{"compound": "the gas-phase ion-pair formation e⁻ + VCl3(NCO) → VCl2(NCO)⁺ + Cl⁻ + e⁻", "method": "B2GP-PLYP-D3(BJ)//ωB97X-D3(BJ)", "remark": "not checked against measurements", "thermodynamic threshold (T = 0 K) [eV]": 8.46}